Simulation summary

Compound	Symmetry	System	Functional	Remark	Cl–Al nearest-neighbour bond length for charge +3 [Å]
indium aluminum phosphide (InAl₃P₄)	P-43m	Cl interstitial defect (Clᵢ), ordered phase of the alloy	DD-RSH-CAM	the guest may have taken a host atom's site	2.33